Computed values

formula  symmetry  system  method  remark  result
atomic H adsorbed on Ru(0001) precovered with 1.3 cod per nm²  -  1.59 nm² cell, cod: 1,5-cyclooctadiene  rev-vdW-DF2  this method missed its lab check on clean surfaces; the clean surface's cell may differ in width  change in adsorption energy from the clean surface (positive if weaker) 0.00 eV
bare monoclinic HfO2(-111)  -  gain peak (mostly the rock of CH3 bonded to N; the higher in wavenumber of 2 such) in the infrared difference spectrum (after less before, reacting groups only, field normal to the surface, 20 cm-1 line width) of the step SiMe2(NMe2)2 → SiMe2(NMe2)* + NMe2*, 1.3 nm² cell  r²SCAN+rVV10  such values missed their lab check in r2SCAN+rVV10; the product may have lower forms  harmonic wavenumber 1256 cm-1
CH$_3$O on Ti$_5$Si$_3$(0001) with mixed Si/Ti termination  -  cell cross-section 1.44 nm^2  rev-vdW-DF2  not checked against measurements  mean formation energy per adsorbate (6.9 per nm², against CH4(g), H2O(g) and H2(g)) -0.50 eV; mean formation energy per adsorbate (8.3 per nm², against CH4(g), H2O(g) and H2(g)) -0.35 eV; mean formation energy per adsorbate (9.0 per nm², against CH4(g), H2O(g) and H2(g)) -0.20 eV
hexagonal La$_2$O$_3$  -  substitutional Hf impurity at the La site paired with a La vacancy, charge -1, spin 1/2, about C1 symmetry, nucleus: La with 7 O at 2.38 to 2.79 Å, 2.57 Å from the atom with the most spin  DD-PBE0 on HSE06 geometries  this charge is never the stable one; not fully relaxed  net spin on the atom (in its Voronoi cell) -0.003 electrons
a-InGaO (In:Ga = 1:5)  -  Ga atom (bonded to 5 O at 1.85 to 1.99 Å), defect-free quenched configuration #6  LAK on r²SCAN geometries  such values missed their lab check; a learned potential made the glass  quadrupole coupling C_Q of ⁷¹Ga 9.2 MHz
InGaAs$_2$  -  Ga primary knock-on atom (PKA), single 17.2 eV PKA trajectory in CuAu-ordered zinc blende, 144-atom cell, T = 0 K, struck atom bonded to 4 As, kicked about 3° off [100] and 51° from the nearest bond, line passing 1.9 Å from the As atom 4.5 Å ahead  r²SCAN molecular dynamics  -  potential energy over the perfect crystal's (at 58.63 fs) 7.09 eV; potential energy over the perfect crystal's (at 87.43 fs) 9.79 eV; potential energy over the perfect crystal's (at 130.37 fs) 10.17 eV; potential energy over the perfect crystal's (at 193.68 fs) 13.73 eV; potential energy over the perfect crystal's (at 291.18 fs) 10.56 eV; potential energy over the perfect crystal's (at 440.26 fs) 9.47 eV
HCHO* decomposition to CH$_2$* + O* over Mo(110) in the presence of coadsorbed ethylcyclopentadienyl (EtCp) at 2.3 nm⁻²  -  cell cross-section 1.75 nm^2  rev-vdW-DF2  -  C-O distance in the transition state (breaking bond) 1.89 Å; magnitude of the transition state's imaginary frequency (rigid slab) 501 cm-1; net Bader charge on the adsorbate in the transition state -1.31 e; zero-point correction to the forward barrier -0.06 eV
vapor-phase conversion of Ti(CH$_3$)$_3$Cl and Al(CH$_3$)$_3$ into Ti(CH$_3$)$_4$ and Al(CH$_3$)$_2$Cl by exchange of ligands  -  -  ωB97M-V on a saddle from the learned potential OrbMol-v2  not checked against measurements; DFT didn't confirm this saddle  transition-state electronic energy relative to the separated reactants (singlet path) -44.3 kJ/mol
surface-hydroxylated m-ZrO$_2$(001) (7.5 OH_br/nm²)  -  surface O atom (bonded to 2 Zr, and to Hf of the adsorbate; 0.3 Å below the adsorbate-free surface's top heavy atom) beside the adsorbed product of the step O-Hf(C5H5)(NMe2)2* + H2O → O-Hf(C5H5)(NMe2)(OH)* + HNMe2 (earlier: HfCp(NMe2)3 binds at O-H and loses NMe2 as HNMe2), surface coverage 0.93 nm⁻²  HSE06 ΔSCF on r²SCAN+rVV10 geometries  its lab check passed, but had no case like this; the product may have lower forms  core-level O 1s binding energy (from the vacuum level of the adsorbate-free surface, calibrated to one measured line) 535.02 eV; core-level O 1s binding-energy shift (relative to the substrate's own line) -0.02 eV
gas-phase reaction AlH(CH$_3$)$_2$ + CH$_3$CH$_2$OH → AlH(CH$_3$CH$_2$O)(CH$_3$) + CH$_4$  -  -  PW6B95-D3(BJ)//ωB97X-D3(BJ)  -  reaction enthalpy at 298 K -147.9 kJ/mol
ZrSiO4  I41/amd  vacancy of O next to a vacancy of O, charge +1, spin 1/2, about C2v symmetry, nucleus: Si with 4 O at 1.63 to 1.65 Å, 5.47 Å from the atom with the most spin, mean of 2 alike  PBEsol on HSE06 geometries  the isotropic part lacks core polarization  isotropic ²⁹Si hyperfine coupling a -12.8 MHz; axial ²⁹Si hyperfine coupling b (A∥ = a + 2b) -0.43 MHz
an extra Bi atom in amorphous Ta50Si20N30  -  relaxed from the largest voids, mean over sites  PBEsol on r²SCAN geometries  the same calculation in r2SCAN missed its lab check; a learned potential made the glass; an estimate, as the glass settled further at some sites; single hops understate the barrier to diffusion  solution energy at the easiest hop's saddle (against bulk Bi) 4.51 eV
aqueous conversion of [Ba(C2H5O7P2)(H2O)6]⁻ (distorted dodecahedral, singlet, ligand bound by 2 phosphoryl O, protonated at alcohol O and phosphoryl O) to [Ba(C2H5O7P2)(H2O)5]⁻ (dodecahedral, singlet, ligand bound by 3 phosphoryl O, protonated at alcohol O and phosphoryl O)  -  balanced by liquid water; ligand, in any protonation state: 1-hydroxyethane-1,1-diphosphonate  r²SCAN-D4/SMD//B3LYP-D4 with no outer waters  not checked against measurements  standard Gibbs energy change at 25 °C -5.2 kJ/mol
reaction Ni(CH2CHCH2)(Cp)* → Ni(CH2CHCH)(Cp)* + H* on Si-terminated NiSi2(111) precovered with 5.2 CH3 per nm²  -  cell cross-section 1.15 nm^2  rev-vdW-DF2  this method missed its lab check on clean surfaces' barriers; it binds differently on the clean surface  energy of the transition state less that on the clean surface, both relative to the gas 0.97 eV
alpha-Al$_2$O$_3$  -  substitutional F impurity at the O site paired with a substitutional F impurity at the O site, charge +1, spin 1/2, about C2 symmetry, nucleus: Al with 4 O at 1.80 to 1.99 Å, with the most spin, mean of 2 alike  hybrid DFT (HSE06)  this charge is never the stable one; the isotropic part lacks core polarization  principal ²⁷Al hyperfine value (smallest in size) 585 MHz; principal ²⁷Al hyperfine value (middle in size) 586 MHz; principal ²⁷Al hyperfine value (largest in size) 659 MHz
a-InZnO (In:Zn = 5:1)  -  In atom (neighbours O at 2.10, 2.12, 2.16, 2.17, 2.18 and 2.37 Å; nearest metal Zn at 3.14 Å), defect-free quenched configuration #6  DFT (r2SCAN)  not checked against measurements; a learned potential made the glass  initial-state In 1s binding-energy shift (relative to its element's mean in the defect-free film) -0.37 eV
Ir(acac)2 adsorbed on Ir(100)  -  acac: acetylacetonate  RPBE//rev-vdW-DF2  the same calculation in rev-vdW-DF2 missed its lab check  formation energy (against Ir(s), CH4(g), H2O(g) and H2(g)) 13.21 eV
gaseous PtBr2(CO)2  -  name: dibromodicarbonylplatinum  binary-encounter-Bethe (BEB) theory on Hartree-Fock orbitals with an ωB97M-V threshold  not checked against measurements  total electron-impact ionization cross section at 10 eV 0.0648 Å²; total electron-impact ionization cross section at 12 eV 1.01 Å²
amorphous phase of In-Ga-Zn-O with 1:1:4 cation stoichiometry  -  Ga atom (bonded to 5 O at 1.87 to 2.15 Å), defect-free quenched configuration #6  LAK on r²SCAN geometries  such values missed their lab check; a learned potential made the glass  quadrupole coupling C_Q of ⁷¹Ga 11.9 MHz
Zn$_2$SnO$_4$ (P$_{4122}$) with 12.5% Zr substitution for Zn (3.1×10²¹ cm⁻³)  -  neutral dopant in a periodic supercell, site coordinated by 4 O, undoped r2SCAN lattice parameters, site symmetry 1, without SOC  DFT (r2SCAN)  not checked against measurements; the host is distorted throughout the cell; another form is close in energy, and other methods may prefer it  calculated mean energy of the impurity band in the gap (above the valence band edge) 1.58 eV; calculated bottom of the impurity band in the gap (above the valence band edge) 1.05 eV; calculated top of the impurity band in the gap (above the valence band edge) 1.79 eV; filling of the impurity band in the gap 100 %; share on Zr of the impurity band in the gap 6 %; share on Zr's neighbors of the impurity band in the gap 8 %
single Cl atom adsorbed on Rh(100)  -  -  transition-state theory on RPBE with r²SCAN+rVV10's prefactor  the same calculation in r2SCAN+rVV10 missed its lab check on barriers; only a scale, as the barrier is under 3 kT  rate per path of hopping in the easiest direction (100 °C) 1.1e+11 s⁻¹; rate per path of hopping in the easiest direction (250 °C) 2.5e+11 s⁻¹; rate per path of hopping in the easiest direction (400 °C) 3.9e+11 s⁻¹
gas-phase dissociative ionization e⁻ + PMe2(OiPr) → PMe2 + OiPr⁺ (rearranged) + 2 e⁻  -  -  CCSD(T)//ωB97X-D3(BJ)  not checked against measurements  thermochemical threshold energy at 0 K 9.41 eV
bare Al(111)  -  reaction OMe* → O* + CH3* (ligand's decomposition on a metal; following MeOH → OMe* + H), 1.10 nm² cell  r²SCAN+rVV10  -  zero-point correction to the reaction energy -0.09 eV
the first intermediate in the aqueous oxidation of the Si-C bond of Si(OH)F2-CH2SiH3 (a cluster model of SiC or SiCO) by H2O2 with F⁻  -  3 further explicit waters, etchant at 1 mol/L, its parts already together, multistep oxidation; at this point: adduct  B3LYP-D4/C-PCM  -  Si-C distance (bond to the leaving group) 1.869 Å